- TaMoS2Se2 [P3m1], neutral Mo-site vacancy, 24-atom supercell: DFT-LDA electronic density of states near the Fermi level (within about 0.4 eV) 0.658 states/eV per atom
- Si4Ge3C [P-42m], neutral Ge antisite on the Si site, -3% biaxial strain in the (001) plane, 32-atom supercell: GGA-PBEsol electronic density of states near the Fermi level (within about 0.4 eV) 0.133 states/eV per atom